Calculated properties

1. transition state for sulfur diffusion into stepped ruthenium(101̄5), 1.0 × 10¹⁴ S atoms/cm², between the preferred adsorption site and the preferred site up to 2.15 Å below the surface: rev-vdW-DF2 (remark: the saddle leads to a state with a displaced host atom) S local-mode frequency, lower of two normal to the migration path, host frozen 318 cm-1, S vib. freq. (fixed host, higher of 2 modes ⊥ to path) 400 cm-1
2. interstitial S beneath the Si-terminated (011) surface of MnP-type RhSi, lattice parameters ordered b < a < c, 1.3 atoms nm⁻² S, minimum-energy site 2.15–4.3 Å into the slab: rev-vdW-DF2 (remark: a whole plane shifted sideways, so it may depend on the slab's size) frozen-host frequency of the lowest-lying of the three vibrational modes of the sulfur atom 342 cm-1, S vib. freq. (fixed host, 2nd highest of 3 modes) 406 cm-1, frozen-host frequency of the hardest of the three vibrational modes of the sulfur atom 424 cm-1
3. subsurface interstitial S under the Al/Rh-terminated RhAl(110) surface, 1.3 S atoms/nm², most stable site 2.15 to 4.3 Å deep: rev-vdW-DF2 (remark: metastable, as a structure with a displaced host atom lies lower) frozen-host frequency of the lowest-lying of the three vibrational modes of the sulfur atom 298 cm-1, S vib. freq. (fixed host, 2nd highest of 3 modes) 389 cm-1, frozen-host frequency of the hardest of the three vibrational modes of the sulfur atom 436 cm-1
4. subsurface interstitial S under the Al-terminated Al3Ti(110) surface, 1.4 S atoms/nm², most stable site 2.15 to 5 Å deep: rev-vdW-DF2 (remark: metastable, as a structure with a displaced host atom lies over 1 eV lower) frozen-host frequency of the lowest-lying of the three vibrational modes of the sulfur atom 231 cm-1, S vib. freq. (fixed host, 2nd highest of 3 modes) 348 cm-1, frozen-host frequency of the hardest of the three vibrational modes of the sulfur atom 477 cm-1